First-principles data

Crystal	Space group	System	observed	Theory	Result
ZrWN$_2$	#174	bismuth on the zirconium site (BiZr) (3-fold site), 11.1% Bi substitution	-	DFT-r2SCAN	length of lattice vector a 5.306 Å; unit-cell edge length c 5.856 Å; doped-site bond distance d$_{avg}$, averaged over the 3 nearest neighbours 2.318 Å; relative change in volume per atom 1.142 %
CuPt-ordered InGaAs$_2$	#160	-	-	DFT-PBEsol	length of lattice vector a 4.160 Å; unit-cell edge length c 20.44 Å
Ga$_2$SeS	#160	-	-	PBE+D3(BJ)	length of lattice vector a 3.694 Å; unit-cell edge length c 23.40 Å; mass per unit volume 4.512 g/cm3; average nearest-neighbour interatomic distance 2.418 Å; mean spacing of neighbouring layers 7.801 Å
TeO$_3$	#62	-	TeO3 (R-3c): density = 5.08 g/cm³ (288 to 298 K)	DFT-PBE	length of lattice vector a 5.276 Å; lattice constant b 7.375 Å; unit-cell edge length c 5.111 Å; mass per unit volume 5.866 g/cm3; average nearest-neighbour interatomic distance 1.945 Å; average distance from Te to its 6 nearest neighbors 1.949 Å
TiPdSi$_2$	#26	-	-	DFT-PBE	length of lattice vector a 3.735 Å; lattice constant b 4.803 Å; unit-cell edge length c 6.686 Å; mass per unit volume 5.828 g/cm3; average nearest-neighbour interatomic distance 2.465 Å; shortest interatomic distance 2.459 Å
Au$_2$Cu	#164	-	-	DFT-PBEsol	length of lattice vector a 2.825 Å; unit-cell edge length c 6.649 Å; mass per unit volume 16.53 g/cm3; average nearest-neighbour interatomic distance 2.654 Å; shortest interatomic distance 2.654 Å
CuCo2S4	Fd-3m	P substituting for S, 12.5% P	-	DFT-PBE	length of lattice vector a 9.463 Å; doped-site bond distance d$_{avg}$, averaged over the 4 nearest neighbours 2.264 Å; relative change in volume per atom -0.318 %
InGa$_3$N$_4$	#156	-	-	DFT-r2SCAN	length of lattice vector a 3.273 Å; unit-cell edge length c 10.73 Å
Cs$_2$HF	#166	-	-	DFT-PBE	length of lattice vector a 4.413 Å; unit-cell edge length c 21.72 Å; mass per unit volume 3.886 g/cm3; average nearest-neighbour interatomic distance 3.103 Å; shortest interatomic distance 3.080 Å
Bi$_2$OSe$_2$	-	two-dimensional crystal	-	DFT-PBE	length of lattice vector a 4.051 Å; thickness t measured between outermost atomic centres 12.34 Å
BaPd$_2$PAs	#99	-	-	DFT-PBE	length of lattice vector a 4.354 Å; unit-cell edge length c 5.782 Å; mass per unit volume 6.911 g/cm3; average nearest-neighbour interatomic distance 2.664 Å; average distance from As to its 5 nearest neighbors 2.606 Å
ordered Cd<sub>0.5</sub>Mg<sub>0.5</sub>Cl<sub>2</sub>	No. 82	indium replacing cadmium, on 1 of 5 sublattice sites	-	DFT-PBEsol	length of lattice vector a 5.557 Å; unit-cell edge length c 11.24 Å; doped-site bond distance d$_{avg}$, averaged over the 4 nearest neighbours 2.614 Å; relative change in volume per atom 0.503 %
Sn$_3$Ge$_3$Si$_4$	#44	gallium on the silicon site (GaSi) (site 1 of 4), 25% Ga substitution	-	DFT-PBE	length of lattice vector a 4.190 Å; lattice constant b 4.098 Å; unit-cell edge length c 30.50 Å; doped-site bond distance d$_{avg}$, averaged over the 4 nearest neighbours 2.605 Å; relative change in volume per atom 1.553 %
SrTiO$_3$	#127	-	SrTiO3 (cubic perovskite, Pm-3m): density = 5.116 g/cm³ (X-ray density)	DFT-PBEsol	length of lattice vector a 5.510 Å; unit-cell edge length c 3.896 Å; mass per unit volume 5.153 g/cm3; average nearest-neighbour interatomic distance 2.108 Å; average distance from Ti to its 6 nearest neighbors 1.948 Å
Ge$_2$SiC	#115	antimony on the silicon site (SbSi), substitution level 1/8	-	DFT-r2SCAN	length of lattice vector a 3.606 Å; unit-cell edge length c 5.176 Å; doped-site bond distance d$_{avg}$, averaged over the 4 nearest neighbours 2.533 Å; relative change in volume per atom 2.568 %
GeSSe	#164	indium on the germanium site (InGe) (next to 6 Se), 4.17% In substitution	-	r2SCAN+D3(BJ)	length of lattice vector a 3.506 Å; unit-cell edge length c 12.07 Å; doped-site bond distance d$_{avg}$, averaged over the 6 nearest neighbours 2.670 Å; relative change in volume per atom 0.733 %